r2SCAN molecular dynamics predicts that one impact of a neutral 25 eV H atom on rearranged form of amorphous SiO2 with F (incident along the normal, aimed at a point 0.1 Å from the highest Si atom, on a line that passes 0.89 Å from F 0.8 Å above the top and 0.10 Å from Si 0.4 Å below the top, slab at 0 K, depths below the host's highest atom, negative above it) (remark: one trajectory, not a mean; a learned potential made the glass) has a distance from the projectile to its nearest atom (at 0.1 fs) of 2.85 Å, a distance from the projectile to its nearest atom (at 1 fs) of 2.26 Å, a distance from the projectile to its nearest atom (at 2 fs) of 1.70 Å, a distance from the projectile to its nearest atom (at 2.9 fs) of 1.22 Å, a distance from the projectile to its nearest atom (at 3.8 fs) of 0.96 Å and a distance from the projectile to its nearest atom (at 4.9 fs) of 0.89 Å. RPBE on rescaled r2SCAN geometries gives a C_i center in OsAl (Pm-3m) (CH4 and H2 partial pressures of 1 bar each, compound formation neglected) (remark: not checked against measurements) a log10 of the solubility in C atoms per host atom (100 °C) of -30.1, a log10 of the solubility in C atoms per host atom (400 °C) of -14.3 and a log10 of the solubility in C atoms per host atom (800 °C) of -6.8.